Simulation summary

compound  system  functional  remark  result
reaction Al(N(CH3)2)(CH3)2* → Al(N(CH3)2)(CH3)* + CH3* on Mo(111)  -  r2SCAN+rVV10//rev-vdW-DF2  this method puts whole depositions too far uphill  surface reaction energy ΔE, each adsorbate in its own cell 0.03 eV
surface dissociation step N2H4(ad) → 2 NH2(ad) on ruthenium(10-11)  -  r2SCAN+rVV10//rev-vdW-DF2  not checked against measurements  surface reaction energy ΔE, each adsorbate in its own cell -2.21 eV
CF3CCHC(CF3)O* → CF3CCHC(CF2)O* + F* on the Al-terminated θ-CuAl2(001) surface  -  RPBE//rev-vdW-DF2  not checked against measurements; the surface itself rearranges  surface reaction energy ΔE, each adsorbate in its own cell -1.84 eV
Si(100)-(2×1), with one H on each dimer atom  etch step (*Si)2(*SiH)Si(OH) + OH(g) → Si-O-Si, with the radical bridging the two atoms whose bond has parted (OH• breaking the Si-Si dimer bond), 1.18 nm² cell  rev-vdW-DF2//r2SCAN+rVV10  not checked against measurements; its electronic state is in doubt  reaction energy referenced to the separated reactants -2.95 eV
the reaction SiOC(CH3)(CHC(CH3)(O))* → acac* + Si* on Si-terminated IrSi(011) (axes b < a < c)  acac: acetylacetonate  RPBE//rev-vdW-DF2  not checked against measurements  surface reaction energy ΔE, each adsorbate in its own cell 0.39 eV
reaction Co(Cp)* → Co* + (Cp)* on Al/Co-terminated CoAl(110)  -  RPBE//rev-vdW-DF2  this method puts whole depositions too far uphill; may include the slab's own magnetism; the program warned about an electronic state  surface reaction energy ΔE, each adsorbate in its own cell 1.12 eV
the reaction CH2C(CH)OH* → CH2C(CH)O* + H* on Cu(111)  -  rev-vdW-DF2  not checked against measurements  surface reaction energy ΔE, each adsorbate in its own cell 0.42 eV
amorphous SiO2 with 4.1 OH per nm²  reaction O-[C5H13O2Si]* + MoO2Cl2 → O-MoOCl2(O[C5H13O2Si])* at a full inhibitor layer of trimethoxy(propyl)silane (bound by Si(nPr)(OMe)3 + H* → SiC5H13O2* + CH4O; 2.8 per nm²), less one molecule per cell,, 1.45 nm² cell  optB88-vdW//r2SCAN+rVV10  not checked against measurements; one patch of a glass that a learned potential made; the slab has a lower form  energy change of reaction from isolated reactants to adsorbed products -0.30 eV
the reaction CNH* → NH* + C* on W(110)  -  rev-vdW-DF2  not checked against measurements  surface reaction energy ΔE, each adsorbate in its own cell -1.24 eV
dissociation of adsorbed SiH2I into adsorbed SiH2 and I on Si/Ti-terminated C54 TiSi2(131) (a < b < c setting)  -  optB88-vdW//rev-vdW-DF2  not checked against measurements  surface reaction energy ΔE, each adsorbate in its own cell -0.72 eV
Si(001) 2×1 surface with the first layer replaced by Ge, without co-adsorbates  reaction PH2* → PH* + H* (decomposition of an adsorbed fragment; the group's H moves to a surface Ge atom that is two bonds from its site, and its P atom bonds to a surface Ge atom that is two bonds from its site) at the two atoms of one dimer (Ge-PH2 and Ge-H), 2.36 nm² surface cell  RPBE//r2SCAN+rVV10  not checked against measurements  ΔE_rxn, product at the best site found 0.14 eV
I-transfer step from adsorbed RhI2 to the Rh(111) surface, RhI2* → RhI* + I*  -  r2SCAN+rVV10//rev-vdW-DF2  this method puts whole depositions too far uphill; the slab's lower magnetic state isn't used  surface reaction energy ΔE, each adsorbate in its own cell 0.29 eV